Computed values

r2SCAN meta-GGA predicts that Al5Ga3P2Sb6 (Pm, no. 6) has an energy of mixing from Ga4PSb3 and Al4PSb3 in the R3m structure of 10.32 meV/atom.